First-principles data

| Crystal | Space group | lab value | Functional | Lattice parameter along the a axis [angstrom] | Lattice constant c [angstrom] | Crystal density [g cm⁻³] | Average nearest-neighbor distance ⟨dNN⟩ [angstrom] | Minimum first-shell distance around P [angstrom] | Largest P–ligand distance in the first coordination shell [angstrom] |
|---|---|---|---|---|---|---|---|---|---|
| BaPd2P2 (barium palladium phosphide) | P4/mmm, #123 | a = 4.256, c = 5.647 Å (CeMg2Si2 type, powder) | DFT-PBE | 4.301 | 5.688 | 6.503 | 2.635 | 2.397 | 2.462 |